Calculated properties

Calculations on cubic InP [F-43m, no. 216] ([100] tensile test at a constant confining pressure of 4 GPa, other stresses relaxed, stress and strain measured from the hydrostatically compressed state) with r2SCAN (remark: past the first instability in r2SCAN) yield an In-P bond length (most elongated bond of this type) under a tensile strain of 27.5% of 2.652 angstrom, an In-P bond length (most elongated bond of this type) under a tensile strain of 30% of 2.668 angstrom, an In-P bond length (most elongated bond of this type) under a tensile strain of 32.5% of 2.683 angstrom, an In-P bond length (most elongated bond of this type) under a tensile strain of 35% of 2.696 angstrom and an In-P bond length (most elongated bond of this type) under a tensile strain of 37.5% of 2.703 angstrom.